| Compound | Space group | Method | Remark | Calculated band gap E$_{g}$ [eV] |
|---|---|---|---|---|
| Ag5Au2In5(SO4)12 | P2/m | HSE06 | - | 2.06 |
| HoOI | P4/nmm | HSE06 | 4f levels left out | 4.42 |
| TiSmO$_{2}$N | Pmc2$_{1}$ | r2SCAN | 4f levels left out | 1.93 |
| Ba3Sc4O9 | R-3 | HSE06 | - | 5.09 |
| ScCoGe | I4/mmm | r2SCAN | - | 0.00 |
| Sc$_{5}$O | C2/c | r2SCAN | - | 0.00 |
| InZnAsTe | Pmn2$_{1}$ | an optimally tuned hybrid with spin-orbit coupling | - | 1.26 |
| LiSbTe2 | R-3m | r²SCANh | - | 1.29 |